DFT results

Task: estimate the r²SCAN result for rhombohedral YFe$_{2}$Co (space group R$\bar{3}$m).
Answer: magnetic moment per atom 1.49 Bohr magnetons per atom

Q: What does r²SCAN give for hexagonal Ca$_{8}$Ni (space group P$\bar{6}$m2)?
A: The magnetic moment per atom is 0.00 Bohr magnetons per atom.